r2SCAN gives SrAu3Ga3 (Pmmn, #59) a density of states at the Fermi level with spin-orbit coupling of 0.34 per eV per atom.

HSE06 predicts that Mg2FeO4 (Cmmm) has a theoretical energy band gap of 3.06 eV.